At the GGA-PBE level, tetragonal Cr4FeCoB4 (P4/m, no. 83) shows a magnetic moment of 0.23 μB per atom.
According to GGA-PBEsol, the (110) surface of full-Heusler FeCo2In (8.3 Å thin film) has a magnetic moment of 1.28 μB per atom.
At the GGA-PBEsol level, cubic NiAg (Pm-3m, no. 221) shows a magnetic moment of 0.09 μB per atom.
In the lab, FeCo (Pm-3m) shows a saturation moment per atom of 2.5 μB (ordered CsCl type, 298 K, atomically ordered, approximate value). At the r²SCAN level, B2 FeCo shows a magnetic moment of 2.41 μB per atom.
According to GGA-PBEsol, the (11-20) surface of rhombohedral MnCoS2 (R-3m, no. 166) (5.3 Å thin film) has a magnetic moment of 1.17 μB per atom.
At the GGA-PBEsol level, the (100) surface of tetragonal CoPdGe (P4/nmm, no. 129) (3.6 Å thin film) shows a magnetic moment of 0.46 μB per atom.
According to LDA+U, cubic Cs2NaFeF6 (Fm-3m, no. 225) has a magnetic moment of 0.50 μB per atom.
According to GGA-PBEsol, the (100) surface of CaCo2P2 (I4/mmm) (7.6 Å film) has a magnetic moment of 0.00 μB per atom.
According to DFT-LDA, trigonal CrPCl (P3m1, no. 156) has a magnetic moment of 0.67 μB per atom.
At the HSE03 level, thortveitite-type manganese pyrovanadate shows a magnetic moment of 0.91 μB per atom.
At the r²SCAN level, the (010) surface of monoclinic Nb2Cr2CN (P21/m, no. 11) (7.6 Å thin film) (remark: doubtful) shows a magnetic moment of 0.27 μB per atom.
At the GGA-PBE level, trigonal CoAgCuPd (P3m1, no. 156) shows a magnetic moment of 0.51 μB per atom.